Calculations on a surface Mo atom (bonded to 10 Mo, and to 2 C of the adsorbate; 0.1 Å above the adsorbate-free surface's top heavy atom) beside intact adsorbed 1,3-dimethylimidazol-2-ylidene on bare Mo(110) surface (surface concentration Γ = 0.89 nm⁻²) with RPBE ΔSCF on r²SCAN+rVV10 geometries (remark: its lab check passed, but had no case like this) yield a Mo 3d5/2 core-level binding energy (CLBE, Fermi-level reference, aligned to one measured peak) of 227.77 eV and a Mo 3d5/2 CLS relative to the substrate component of -0.12 eV.